formula & case & functional & remark & site spin magnetisation (Voronoi-cell integration) [electrons] \\
\hline
β-silicon nitride & C–C complex ($\mathrm{C_{Si}}$–$\mathrm{C_{Si}}$), charge -1, spin 1/2, about C1 symmetry, nucleus: C with 3 N at 1.29 to 1.47 Å, part of the defect, 3.67 Å from the atom with the most spin & r²SCAN on HSE06 geometries & this charge is never the stable one & 0.034 \\